Computed values

DFT-HSE06 run on GaAs (gallium arsenide), W in an interstitial position, charge state +3, total spin 3/2, approximate point group Td (-43m) finished: total net spin on arsenic atoms = 0.65 electrons, total net spin on gallium atoms = 0.21 electrons, total net spin on tungsten atoms = 2.14 electrons